Simulation summary

Formula, Case, Functional, Remark, Result
an isolated pair of neutral He and Hf atoms, "lowest electronic state found, head-on collision, by centre-of-mass energy", scalar-relativistic PBE0, "not checked against measurements; lacks spin-orbit coupling, which matters here", internuclear separation at closest approach for E = 1 eV 1.716 angstrom; internuclear separation at closest approach for E = 3 eV 1.444 angstrom; internuclear separation at closest approach for E = 10 eV 1.176 angstrom; internuclear separation at closest approach for E = 30 eV 0.925 angstrom; internuclear separation at closest approach for E = 100 eV 0.662 angstrom
an isolated pair of neutral Li atoms, "lowest electronic state found, head-on collision, by centre-of-mass energy", scalar-relativistic ωB97M-V, not checked against measurements, internuclear separation at closest approach for E = 1 eV 1.600 angstrom; internuclear separation at closest approach for E = 3 eV 1.288 angstrom; internuclear separation at closest approach for E = 10 eV 0.854 angstrom; internuclear separation at closest approach for E = 30 eV 0.592 angstrom; internuclear separation at closest approach for E = 100 eV 0.3649 angstrom; internuclear separation at closest approach for E = 300 eV 0.1959 angstrom
two-atom system of uncharged Be and Tc in free space, "lowest-lying state found, central collision (b = 0), energy in the centre-of-mass frame", scalar-relativistic r2SCAN, not checked against measurements; r2SCAN's free Tc atom has a configuration that isn't the lowest in CCSD(T), internuclear separation at closest approach for E = 1 eV 1.533 angstrom; internuclear separation at closest approach for E = 3 eV 1.422 angstrom; internuclear separation at closest approach for E = 10 eV 1.217 angstrom; internuclear separation at closest approach for E = 30 eV 0.998 angstrom; internuclear separation at closest approach for E = 100 eV 0.757 angstrom
two-atom system of uncharged B and Ni in free space, "lowest-lying state found, central collision (b = 0), energy in the centre-of-mass frame", scalar-relativistic ωB97M-V, not checked against measurements, internuclear separation at closest approach for E = 1 eV 1.252 angstrom; internuclear separation at closest approach for E = 3 eV 1.185 angstrom; internuclear separation at closest approach for E = 10 eV 1.047 angstrom; internuclear separation at closest approach for E = 30 eV 0.874 angstrom; internuclear separation at closest approach for E = 100 eV 0.678 angstrom; internuclear separation at closest approach for E = 300 eV 0.501 angstrom